compound & space group & case & theory & remark & ¹¹⁹Sn isotropic hyperfine parameter [MHz] & anisotropic part (A∥ − a)/2 of the ¹¹⁹Sn hyperfine interaction [MHz] \\
\hline
rutile SnO2 & P42/mnm & F on O's site next to In on Sn's site, charge +1, spin 1/2, about Cs symmetry, nucleus: Sn with 5 O at 2.00 to 2.06 Å and 1 F at 2.17 Å, 3.91 Å from the atom with the most spin & r2SCAN on HSE06 geometries & the isotropic part lacks core polarization & 18.0 & -0.25 \\